Crystal  Case  Theory  Remark  BDE at 0 K [eV]
gas-phase dissociation iPr-fmd → (CH3)2CHNCHNC(CH3)2 + H  parent molecule: the neutral radical of the N,N'-diisopropylformamidinato ligand  PBE0-D3(BJ)//ωB97X-D3(BJ)  not checked against measurements  1.48
gas-phase dissociation Ti(NH2)(NMe2) → Ti(NH2) + NMe2  -  CCSD(T)//ωB97X-D3(BJ)  not checked against measurements; a structure keeps a stray imaginary mode  3.81
gas-phase dissociation BBr3(thf) → BBr3 + THF  thf: tetrahydrofuran  r2SCAN-D4//ωB97X-D3(BJ)  not checked against measurements  0.75
gas-phase dissociation SiMe(NH2)3 → Si(NH2)3 + CH3  -  r2SCAN-D4//ωB97X-D3(BJ)  not checked against measurements  3.67
gas-phase dissociation Zn(acac) → Zn + acac  acac: acetylacetonato  ωB97M-V//ωB97X-D3(BJ)  not checked against measurements  1.63
the gas-phase dissociation Hacnac → CH3C(O)CHC(CH3)NH + CH3  parent molecule: 4-methylamino-3-penten-2-one  B2GP-PLYP-D3(BJ)//ωB97X-D3(BJ)  not checked against measurements  3.40
the gas-phase dissociation TeH → Te + H  -  PBE0-D3(BJ)//ωB97X-D3(BJ)  not checked against measurements  2.71
the gas-phase dissociation WH4 → WH3 + H  -  r2SCAN-D4//ωB97X-D3(BJ)  not checked against measurements  2.94
cleavage of the FeCl2(CO)3–CO bond in gas-phase FeCl2(CO)4  -  B2GP-PLYP-D3(BJ)//ωB97X-D3(BJ)  not checked against measurements; a ground state's spin is unsure  0.81
gas-phase dissociation YMe → Y + CH3  -  ωB97M-V//ωB97X-D3(BJ)  not checked against measurements; an atom's spin-orbit lowering may be too small  2.83
the gas-phase dissociation AlCl2(NSi2H6) → AlCl2 + NSi2H6  -  CCSD(T)//ωB97X-D3(BJ)  not checked against measurements  4.89
the gas-phase dissociation MoFCl3 → MoFCl2 + Cl  -  CCSD(T)//ωB97X-D3(BJ)  not checked against measurements  3.30
reaction TeOF(g) → TeF(g) + O(g)  -  CCSD(T)//ωB97X-D3(BJ)  not checked against measurements  3.93
reaction SnHBr2(g) → SnHBr(g) + Br(g)  -  CCSD(T)//ωB97X-D3(BJ)  not checked against measurements  1.86
gas-phase dissociation Si(tBu)Cl2 → Si(tBu)Cl + Cl  -  PBE0-D3(BJ)//ωB97X-D3(BJ)  not checked against measurements  3.61
gas-phase dissociation Si(nPr)Cl → SiCl + nPr  -  CCSD(T)//ωB97X-D3(BJ)  not checked against measurements  2.98
reaction POBr2(g) → POBr(g) + Br(g)  -  ωB97M-V//ωB97X-D3(BJ)  not checked against measurements  0.94
gas-phase dissociation InMe2(CH2tBu) → InMe(CH2tBu) + CH3  -  r2SCAN-D4//ωB97X-D3(BJ)  not checked against measurements  2.42
gas-phase diatomic GeH dissociating to Ge + H  -  CCSD(T)//ωB97X-D3(BJ)  not checked against measurements; an atom's spin-orbit lowering may be too small  2.79
gas-phase dissociation CF3CH=CF2 → CF2=CH + CF3  parent molecule: 1,1,3,3,3-pentafluoropropene  r2SCAN-D4//ωB97X-D3(BJ)  not checked against measurements  4.43
gas-phase dissociation InMe2(vinyl) → InMe2 + C2H3  -  ωB97M-V//ωB97X-D3(BJ)  not checked against measurements  3.10
gas-phase dissociation Ir(C5Me5)(C2H4) → Ir(C5Me5) + C2H4  -  ωB97M-V//ωB97X-D3(BJ)  not checked against measurements; a ground state's spin is unsure  2.96
gas-phase dissociation GaCl(NEt2) → Ga(NEt2) + Cl  -  ωB97M-V//ωB97X-D3(BJ)  not checked against measurements  2.44
gas-phase dissociation SiHMe → SiMe + H  -  ωB97M-V//ωB97X-D3(BJ)  not checked against measurements  3.26